Simulation summary

Crystal	System	Method	Result
monoclinic (P21/c) Hf0.5Zr0.5O2 with Si on 6.25% of the cation sites	clamped to the polar phase's (001) plane at +2% biaxial strain, in its own lowest orientation, one quasi-random Hf15Zr15Si2O64 cell	r2SCAN+rVV10	volume per cation 34.81 Å^3; in-plane film stress, averaged over the two in-plane directions (tensile > 0) 2.4 GPa
antipolar orthorhombic (Pbca) HfO₂ doped with 3.12 cat.% Ba, charge-compensated by oxygen vacancies on 1.56% of the O sites	-2% biaxial strain relative to the polar phase's (001) plane, lowest-energy orientation for this phase, one Hf₃₁BaO₆₃ SQS cell	r2SCAN+rVV10	volume per cation 33.26 Å^3; in-plane film stress, averaged over the two in-plane directions (tensile > 0) 0.0 GPa
Pbcn-phase HfO₂ with Y and Ta substituting 6.25% and 6.25% of the cations, respectively	0 GPa, Hf₂₈Y₂Ta₂O₆₄ quasirandom supercell, single configuration	r2SCAN+rVV10	volume per cation 36.62 Å^3
polar orthorhombic Hf₀.₅Zr₀.₅O₂ (space group 29) with cation-site B at 6.25% and compensating O vacancies on 1.56% of the O sublattice	stress-free, one Hf₁₅Zr₁₅B₂O₆₃ SQS, homogeneous ferroelectric reversal, oxygen shifting across the cation planes via the Pbcm phase	r2SCAN+rVV10	cell volume per cation at the saddle point 33.06 Å^3; calculated energy gap (at the transition state) 3.74 eV
Sc- and Nb-codoped o-HfO₂ (Pca2₁), Sc at 6.25% and Nb at 6.25% of the cation sublattice	0 GPa, Hf₂₈Sc₂Nb₂O₆₄ quasirandom supercell, single configuration	r2SCAN+rVV10	volume per cation 32.92 Å^3; ⟨δ_polar⟩ of the anions from fluorite sites 0.286 Å
polar orthorhombic Hf₀.₅Zr₀.₅O₂ (space group 29) with cation-site Y at 6.25% and compensating O vacancies on 1.56% of the O sublattice	(111) layer under equibiaxial strain of 0%, one Hf₁₅Zr₁₅Y₂O₆₃ special quasi-random cell, domain-wall-free switching with interchange of spacer and polar sublayers	r2SCAN+rVV10	cell volume per cation at the saddle point 33.78 Å^3; calculated energy gap (at the transition state) 4.10 eV
Ti-alloyed polar Pca2₁ ZrO₂ with Ti on 6.25% of cation sites	(001) layer under equibiaxial strain of -3%, one Zr₃₀Ti₂O₆₄ special quasi-random cell, domain-wall-free polarization reversal through the tetragonal phase	r2SCAN+rVV10	cell volume per cation at the saddle point 32.26 Å^3; calculated energy gap (at the transition state) 3.44 eV
polar orthorhombic Hf₀.₅Zr₀.₅O₂ (space group 29) with cation-site Sr at 3.12% and compensating O vacancies on 1.56% of the O sublattice	σ = 0, Zr₁₆Hf₁₅SrO₆₃ SQS (one configuration), lowest path found for P reversal of 32 f.u., no constraint on the path	r2SCAN+rVV10	cell volume per cation at the saddle point 33.76 Å^3; calculated energy gap (at the transition state) 4.52 eV